According to r2SCAN meta-GGA, Ru4Cu3Al3 (space group C2/m, #12) has a D(E) averaged from about 0.2 eV below to about 0.2 eV above EF of 0.719 states/eV per atom. At the DFT-LDA level, SrAl4 (space group I4/mmm) shows a D(E) averaged from about 0.2 eV below to about 0.2 eV above EF of 0.254 states/eV per atom.